Calculated properties

Ge1 O8 Si1 Zn4 (I-4) by MACE-MPA-0+D3(BJ) (machine-learned potential) -> lowest zone-centre optic mode frequency (negative when imaginary) 87.93 cm-1
A-type Y2O3 (P-3m1), +3% shear strain between [11-20] and [0001] by DFT-PBEsol -> lowest zone-centre optic mode frequency (negative when imaginary) 139.3 cm-1, mean clamped-ion dielectric constant 4.504 [lab value: unstrained Y2O3 (Ia-3): electronic permittivity = 3.64]